Computed values

amorphous Si3N4 with 4.3 NH2 and 4.3 NH per nm², full inhibitor layer of benzenethiol (bound by PhSH + NH2* → C6H5S* + NH3), 1.16 nm² cell, 3.4 molecules per nm²
functional: r2SCAN+rVV10
remark: one patch of a glass that a learned potential made; the slab has a lower form; this layer may not form
average S-Si distance in the surface bonds: 2.17 Å
mean Bader charge summed over the atoms of a molecule's largest adsorbed fragment: -0.71 e
supercell dipole moment change from the uninhibited surface, positive when the positive end points to the vacuum: -0.42 e Å

Si(100)-(2×1) with one Si–OH and one Si–H per dimer and all Si–OH sites along the same edge of the row, inhibitor layer of butanethiol (bound by BuSH + OH* → C4H9S* + H2O), 1.18 nm² slab cell, inhibitor loading 0.8 molecules/nm²
functional: r2SCAN+rVV10
remark: this layer may not form
average S-Si distance in the surface bonds: 2.15 Å
mean Bader charge summed over the atoms of a molecule's largest adsorbed fragment: -0.67 e
supercell dipole moment change from the uninhibited surface, positive when the positive end points to the vacuum: 0.06 e Å